- the gas-phase ligand exchange SiH2I2 + AlI3 → SiHI3 + AlHI2: ωB97M-V//ωB97X-D3(BJ) (remark: not checked against measurements) activation enthalpy at 298 K (from separated reactants, singlet path) 70.5 kJ/mol
- amorphous SiO₂ with 4.1 OH/nm², band of the Mo-O stretch of O bonded to Mo (one mode per cell) at the reacting site before the step O-H* + O-MoOCl3* → (O)2MoOCl2* + HCl (earlier: MoOCl4 binds at O-H and loses Cl as HCl), 1.5 nm² cell: r2SCAN+rVV10 (remark: one small patch, and a learned potential made the glass) mean length of the stretching bonds 1.655 Å, Cartesian force constant between the bond's two atoms (along the bond) 54.0 eV/Å², share of the named motion in the band 71 %
- (0001) surface of fluorinated α-Al₂O₃, 10.2 F atoms/nm², reaction Al* + 3 F* + CH3CN(g) → Al vacancy + AlF3(CH3CN)(g) at a top Al atom (originally bonded to 3 F and 3 O), in a rebuilt form of the surface, 1.37 nm² cell: r2SCAN+rVV10 (remark: not checked against measurements; the surface has many rebuilt forms, and lower ones may exist) overall reaction energy per atom removed 3.30 eV
- post-reaction complex of the ligand exchange MoCl₅ + In(CH₃)₃ → Mo(CH₃)Cl₄ + In(CH₃)₂Cl in the gas phase, doublet: ωB97X-D3(BJ) entropy at 298 K and 1 bar relative to the separated reactants -194.0 J/(mol K), Cl-In distance (additional bond between the two reactants) 2.59 Å, Cl-In Mayer bond order (additional bond between the two reactants) 0.38, total Hirshfeld charge on the first reactant's atoms -0.16 e, net spin population on the first reactant's atoms 1.03